amorphous InGaZnO4 of low density (5.24 g/cm³), O atom (bonded to 1 In, 1 Ga and 2 Zn; 3.45 Å from the defect) at an O vacancy (charge 0; the missing O was bonded to 1 Ga and 3 Zn; nearest metals Ga at 1.6 Å, Zn at 1.7 Å, Zn at 2.5 Å, Zn at 2.6 Å and Zn at 3.7 Å) | r²SCAN (remark: such values missed their lab check; a learned potential made the glass) | ¹⁷O quadrupole coupling constant (C_Q) -2.18 MHz | quadrupole asymmetry parameter η 0.88